Simulation summary

Q: What does DFT (r2SCAN) give for the (20-1) surface of Ti2MoC2 (space group C2/m)?
A: The work function φ is 4.0 eV.

Q: What does DFT (r2SCAN) give for the (211) surface of Ta2ReOs (space group Fm-3m)?
A: The work function φ is 4.2 eV.